Calculated properties

SOGGA predicts that Pd$_{7}$Sb in Fm-3m, #225 has a density of states N(E) averaged over approximately E$_{F}$ ± 0.2 eV of 1.185 states/eV per atom. PBEsol+DMFT predicts that TiSnS$_{2}$Te$_{2}$ in C2, #5 has a largest long-lived d-shell local moment in the paramagnetic state of 0.000 μ_B and a largest unscreened (instantaneous) d-shell local moment of 1.492 μ_B.